Computed values

crystal & space group & functional & volume [Å³ per atom] \\
\hline
Sr$_4$ZnCdGe$_4$O$_2$S$_{12}$ & P$\bar{4}$ & SevenNet-0 (machine-learned potential) & 24.3 \\
Ag$_5$Al & P$\bar{3}$m1 & DFT-PBEsol & 16.5 \\